Simulation summary

r²SCAN+rVV10 gives reconstructed clean C54-TiSi<sub>2</sub>(001) after adsorption of 3.8 O per nm² (1.57 nm² slab cell) (remark: a rebuilt layer, which a real surface needn't reach; from a provisional projection) a mean ICOHP prior to modification of the retained back-bonds to Si and Ti neighbours, for surface Ti later bound to 1 newly introduced O of -1.73 eV and an average ICOHP of intact back bonds to Si and Ti after modification, for surface Ti bonded to 1 added O of -1.66 eV.